First-principles data

formula & case & method & remark & mean energy of the minority-spin Nb d level in the conduction band relative to the VBM [eV] & lower edge of the minority-spin Nb d resonance in the conduction band relative to the valence band maximum [eV] & minority-spin Nb d CB-resonance top, E − E_VBM [eV] & occupancy of the minority-spin Nb d resonance in the conduction band [%] & Nb site projection of the spin-minority Nb d-derived conduction-band state [%] \\
\hline
β-Ga2O3:Nb (C2/m, [Nb] = 6.3×10²⁰ cm⁻³, on 1.67% of Ga sites) & periodic array of neutral dopants, site beside 6 O, at the undoped r2SCAN lattice, site symmetry m, no spin-orbit coupling & r²SCAN & not checked against measurements; dopant states pin the Fermi level, so the carrier count is an estimate & 4.56 & 4.29 & 4.93 & 0.0 & 64 \\